DFT results

compound & symmetry & case & theory & result \\
\hline
ordered CdSe$_{0.75}$Te$_{0.25}$ & R3m, no. 160 & (11$\bar{2}$0) slab, 10.9 Å film & HSE & mean NN distance 2.641 angstrom; distance between the top and bottom atomic planes of the slab 9.749 angstrom; minimum interatomic distance 2.583 angstrom \\
Ti$_2$PdS$_6$ & P$\bar{1}$, no. 2 & 2D sheet, 2 layers & HSE06+D3 & mean NN distance 2.280 angstrom; z$_{max}$ − z$_{min}$ of the atomic positions 9.164 angstrom; mean interlayer d-spacing 5.712 angstrom \\
Be$_6$NiZn & R$\bar{3}$m, no. 166 & (11$\bar{2}$0) slab, 3.7 Å film & r²SCAN & mean NN distance 2.172 angstrom; distance between the top and bottom atomic planes of the slab 2.457 angstrom; minimum interatomic distance 2.105 angstrom \\
TiVGe & Pnma, no. 62 & (100) slab, 9.9 Å film & r²SCAN & mean NN distance 2.507 angstrom; distance between the top and bottom atomic planes of the slab 8.551 angstrom; minimum interatomic distance 2.389 angstrom \\
Co2NiAl & R3m & (11-20) surface, 5.1 Å film & GGA-PBEsol & mean NN distance 2.354 angstrom; distance between the top and bottom atomic planes of the slab 4.363 angstrom; minimum interatomic distance 2.309 angstrom \\
ZrAuGa & Pnma, no. 62 & (110) slab, 3.4 Å film & r²SCAN & mean NN distance 2.676 angstrom; distance between the top and bottom atomic planes of the slab 3.262 angstrom; minimum interatomic distance 2.648 angstrom \\
MgMnCu$_2$S$_4$ & I$\bar{4}$2m, no. 121 & (100) slab, 8.0 Å film & r²SCAN & mean NN distance 2.212 angstrom; distance between the top and bottom atomic planes of the slab 8.085 angstrom; minimum interatomic distance 2.131 angstrom \\
BaWN$_3$ & C2/m, no. 12 & (010) slab, 5.8 Å film & HSE & mean NN distance 1.885 angstrom; distance between the top and bottom atomic planes of the slab 4.324 angstrom; minimum interatomic distance 1.307 angstrom \\